DFT results

crystal, space group, case, functional, remark, result
amorphous In-Zn oxide (In:Zn = 2:1), -, "Zn atom (bonded to 5 O at 2.03 to 2.25 Å) (the lower in coupling of 2 such), defect-free, quenched sample 5", r2SCAN with semicore states, such values missed their lab check; a learned potential made the glass, quadrupole coupling C_Q of ⁶⁷Zn 15.5 MHz
H⁺ release in aqueous medium ([B(C2H4NO2)(OH)2] + H2O ⇄ [B(C2H4NO2)(OH)3]⁻ + H⁺), -, "ligand, in any protonation state: glycinate", ωB97M-V/SMD//B3LYP-D4 with 12 explicit outer waters, this method missed its lab check; the method's mean absolute error on like measurements is 1.6 log units, pKa at 25 °C 7.2; standard Gibbs energy of reaction at 25 °C 41.1 kJ/mol
monoclinic zirconium(IV) oxide, "P21/c, No. 14", "complex formed by substitutional La on the Zr site and substitutional N on the O site, charge -1, spin 1/2, on the O site with 4 Zr at a mean 2.21 Å, about C1 symmetry, nucleus: Zr with 6 O at 2.05 to 2.36 Å and 1 N at 2.19 Å, 2.19 Å from the atom with the most spin", DD-PBE0 on HSE06 geometries, this charge is never the stable one; the isotropic part lacks core polarization, axial ⁹¹Zr hyperfine coupling b (A∥ = a + 2b) -1.09 MHz
monoclinic HfO2(-111) hydroxylated to 2.3 bridged and 2.3 terminal OH groups/nm², -, "adsorbed product of the step O-Ti(OiPr)3* + H2O → O-Ti(OH)(OiPr)2* + iPrOH (earlier: Ti(OiPr)4 binds at O-H and loses OiPr as iPrOH), coverage 0.76 per nm²", r2SCAN on r2SCAN+rVV10 geometries, the product may have lower forms, shift of the vacuum level by the adsorbate (relative to the adsorbate-free surface) -0.71 eV
the reaction Mo(HCl)(NH)* → Mo(NH)* + HCl* on Mo/N-terminated β-Mo2N(001), -, -, harmonic transition-state theory on r2SCAN+rVV10//rev-vdW-DF2, the same calculation in rev-vdW-DF2 missed its lab check on barriers, log10 of the forward rate constant in s⁻¹ (200 °C) 8.6; log10 of the forward rate constant in s⁻¹ (300 °C) 9.3; log10 of the forward rate constant in s⁻¹ (400 °C) 9.8
Zn_4 cluster on the clean InP(110) surface, -, "lowest form found, unreacted with the surface", r2SCAN+rVV10, this method missed its lab check; the flat form isn't level, energy per atom relative to the bulk metal 0.58 eV; binding energy per atom against free atoms (positive if bound) 1.11 eV; energy to split into adsorbed clusters of 2 and 2 atoms 0.28 eV
Al2O3 on the Ga-terminated (001) face of GaAs, -, "Ga dangling bond (backed by two As and one O) with Mg in place of the Ga (charge 0; at the interface; nearest its centre are Mg at 0.0 Å, O at 2.0 Å and O at 2.0 Å) in a stack", PBEsol on HSE06 geometries, atoms' shifts narrowly missed their lab check; one small model of the interface; includes a wider rearrangement of the stack; atoms move off their sites; the defect has rebonded away from its first site, initial-state Al 2p binding-energy shift caused by the defect (one atom 3.3 Å from the defect's centre) 0.46 eV; initial-state As 3d binding-energy shift caused by the defect (one atom 3.5 Å from the defect's centre) -0.38 eV; initial-state Al 2p binding-energy shift caused by the defect (one atom 3.5 Å from the defect's centre) 0.33 eV; initial-state Ga 2p binding-energy shift caused by the defect (one atom 3.6 Å from the defect's centre) -0.30 eV; initial-state O 1s binding-energy shift caused by the defect (one atom 3.7 Å from the defect's centre) 0.24 eV; initial-state Ga 2p binding-energy shift caused by the defect (one atom 3.8 Å from the defect's centre) -0.06 eV
ordered Ga0.75Al0.25P, "P-43m, No. 215", "substitutional vanadium on the Al site, an ordered alloy, in the growth that favours it most, with chemical potentials relative to the elements of -1.72 eV for V and -1.37 eV for Al", r2SCAN with HSE06 band edges, not checked against measurements, formation energy with Fermi level at valence band top (charge +1) 1.34 eV; formation energy with Fermi level at valence band top (charge 0) 1.48 eV; formation energy with Fermi level at valence band top (charge -1) 3.31 eV; formation energy with Fermi level at valence band top (charge -2) 5.91 eV; formation energy with Fermi level in mid gap 1.48 eV
zinc-blende Ge0.5Si0.5, "F-43m, No. 216", "substitutional Au on the Si site, ordered model, charge +1, no free-carrier scattering, 1e20 defects/cm³", r2SCAN + T-matrix and Boltzmann transport, "this method missed its lab check on dopants that give free carriers; rough, as its electronic state depends on the k-points; the real, disordered material conducts heat much less well; sensitive to a small gap between the defect's levels", mean phonon-defect scattering rate from the force-constant change alone (0.5 THz) 2.0 ns⁻¹; mean phonon-defect scattering rate from the force-constant change alone (1 THz) 280 ns⁻¹; mean phonon-defect scattering rate from the force-constant change alone (1.5 THz) 170 ns⁻¹; mean phonon-defect scattering rate from the force-constant change alone (2 THz) 61 ns⁻¹; mean phonon-defect scattering rate from the force-constant change alone (3 THz) 110 ns⁻¹; mean phonon-defect scattering rate from the force-constant change alone (4 THz) 98 ns⁻¹
missing oxygen atom in amorphous Ga-Zn oxide with an Ga-to-Zn atomic ratio of 5:1, -, mean over sites, DFT-r2SCAN, a learned potential made the glass; not checked against measurements; the RPA puts such levels lower in energy, "transition level below conduction band (+2/0) 0.21 eV; transition level below conduction band (+2/0, after any downhill hop at each charge) 0.16 eV"
reaction Rh(EtCp)(chd)* + O* → Rh(chd)* + cyclo[C(CH2CH3)CH(O)CHCHCH]* on Rh(100), -, "chd: 1,3-cyclohexadiene", harmonic transition-state theory on r2SCAN+rVV10//rev-vdW-DF2, "the same calculation in rev-vdW-DF2 missed its lab check on barriers; the path may rise further; only an estimate, as no saddle converged", "log10 of the forward rate constant in s⁻¹ (200 °C, per site at unit coverages) 6.5; log10 of the forward rate constant in s⁻¹ (300 °C, per site at unit coverages) 7.5; log10 of the forward rate constant in s⁻¹ (400 °C, per site at unit coverages) 8.3; log10 of the backward rate constant in s⁻¹ (300 °C, per site at unit coverages) -10.3"
"β-Si3N4(0001) (6.0 OH/nm², 6.0 NH/nm²)", -, "N atom (in C12H33HfN4; bonded to H, 2 C and Hf) of reacted Hf(NEtMe)4 (turned into C12H33HfN4 (with H from the slab, on O)), coverage 0.67 per nm²", r2SCAN on r2SCAN+rVV10 geometries, "the surface is metastable, as it has a lower form; other products may be lower", "Bader charge of N (ground state) -1.20 e; Bader charge of N (with the core hole, counting its charge) -1.21 e; adsorbate's gain of Bader electrons with the core hole (which overstates the charge transfer) 0.09"
substitutional fluorine impurity (F_O) in amorphous InGaZnO4 prepared by melt quenching at 270 K/ps, -, "at an O site originally bonded to Zn at 1.87 Å, Zn at 1.98 Å, In at 2.08 Å, In at 2.22 Å, Fermi level at the conduction band minimum, against ½F2 and ½O2", HISS, a learned potential made the glass; not checked against measurements; one site in one model, formation energy (charge +1) -0.79 eV
"7.6×10²⁰ cm⁻³ O-doped SiC (polytype 3C, F-43m, Si-site dopant fraction 1.56%)", -, "periodic array of neutral dopants, at the undoped r2SCAN lattice, site symmetry mm2, no spin-orbit coupling", DFT-r2SCAN, not checked against measurements, "band velocity relative to the undoped band's (corrected for the array's band folding, conduction band, at the level that one electron per dopant would reach) 0.94; spectral weight kept by the unfolded band (conduction band, at the level that one electron per dopant would reach) 94 %; share of the band on O (conduction band, at the level that one electron per dopant would reach) 1.0 %; share of the band on the replaced atom before doping (conduction band, at the level that one electron per dopant would reach) 1.1 %"
"oxygen interstitial defect in a-Ga-Zn-O, Ga/Zn = 1/2", -, "at a site where it rests at charge 0 as a peroxide ion, with O bonded to Zn at 1.96 Å, Ga at 1.98 Å, and O bonded to Ga at 1.89 Å, Zn at 2.08 Å", DFT-HSE06, "a learned potential made the glass; not checked against measurements, and a related check on crystals missed; a single hole may be bound too weakly; one site in one model", effective correlation energy U -0.30 eV
In2O3 in the amorphous phase, -, "O atom (bonded to 4 In; 3.50 Å from the defect) at interstitial H (charge +1; as a hydroxyl; nearest metals In at 2.4 Å, In at 2.7 Å, In at 2.7 Å, In at 2.8 Å and In at 2.8 Å)", HSE06 on r2SCAN geometries, such values missed their lab check; a learned potential made the glass, quadrupole coupling C_Q of ¹⁷O -1.01 MHz
amorphous In-Ga-Zn oxide (In:Ga:Zn = 3:1:1), -, "O atom (neighbours Ga at 1.84 Å (which has 4 O), In at 2.17 Å (6 O), In at 2.19 Å (6 O)), defect-free, quenched sample 8, 1 eV broadening, energy scale calibrated to ZnO's measured peak", LAK with a full core hole on r2SCAN geometries, such values missed their lab check; a learned potential made the glass, onset of the O K-edge absorption (where the cross-section reaches 0.25 Mb) 532.18 eV; centroid of the O K-edge absorption (over 528 to 548 eV) 537.96 eV; peak energy of the O K-edge absorption (1st of 2 peaks) 534.1 eV; peak energy of the O K-edge absorption (2nd of 2 peaks) 536.9 eV
cubic Y2O3, Ia-3, "Zn on Y's site, on the Y site with 6 O neighbours at a mean 2.28 Å, net spin 0 μB at charge -1 and 1 μB at charge -2", HISS + one-dimensional multiphonon theory with HSE06 coupling, "it has rearranged away from the named sites; one charge is never the lowest (negative U); one vibration describes it poorly; from an extrapolated curve; such values missed their lab check badly, and real capture can be far faster", direct multiphonon capture cross-section at 300 K (electron capture at charge -1) 7.9e-22 cm²
diamond cubic elemental silicon, "Fd-3m, No. 227", "complex formed by a substitutional Au dopant and a substitutional Te dopant, charge 0, spin 1/2, about Cs symmetry, nucleus: Si with 3 Si at 2.32 Å and 1 Au at 2.35 Å, 2.35 Å from the atom with the most spin", DD-PBE0 on HSE06 geometries, -, net spin on the atom (in its Voronoi cell) 0.015 electrons
adsorbate-free Co(0001), -, "band of the Co-C stretch of CH bonded to two C and Co (mixed with the motion of the slab's own bonds; one mode per cell) at the reacting site after the step aniline → NHPh* + H* (aniline dissociates at a bond to H), 0.8 nm² cell", rev-vdW-DF2, such values missed their lab check in r2SCAN+rVV10; the product may have lower forms, harmonic wavenumber 301 cm-1
"Re/Re(0001), single adatom at a B-type step", -, -, transition-state theory on RPBE with r2SCAN+rVV10's prefactor, "the same calculation in r2SCAN+rVV10 missed its lab check on barriers; the prefactor is assumed, and may be tenfold off", rate per path of descending the step by exchange (25 °C) 0.29 s⁻¹; rate per path of descending the step by exchange (100 °C) 110 s⁻¹; rate per path of descending the step by exchange (250 °C) 110000 s⁻¹; rate per path of descending the step by exchange (400 °C) 4.6e+06 s⁻¹
amorphous InGaO_x (In/Ga = 2/1), -, "O atom (bonded to 3 In; 3.14 Å from the defect) at an O vacancy holding one H (charge +1; as H on metal; the missing O was bonded to 4 In; nearest metals In at 2.1 Å, In at 2.1 Å, In at 2.4 Å, In at 2.5 Å and Ga at 3.4 Å)", DFT-r2SCAN, such values missed their lab check; a learned potential made the glass, quadrupole coupling C_Q of ¹⁷O 3.73 MHz; field-gradient asymmetry η 0.46
"Ni(CO)4/NiAl(110) adsorption system (Al/Ni-terminated, 2.1 CH3CH(CH2)CH3/nm² preadsorbed)", -, 0.94 nm² cell, RPBE//rev-vdW-DF2, the same calculation in rev-vdW-DF2 missed its lab check on clean surfaces; an adsorbed state may be short-lived, adsorption energy (negative if bound) 0.58 eV; change in adsorption energy from the clean surface (positive if weaker) 0.98 eV
4H-carborundum, "P63mc, No. 186", "substitutional S on the Si site, 4H polytype, charge 0, Cs symmetry, local vibrational mode: the 3rd highest of 4 found about its light atoms, mostly of atoms other than the defect's S, in a phonon gap", PBEsol at r2SCAN's lattice, "its lab check passed, but had no case like this", harmonic wavenumber 693 cm-1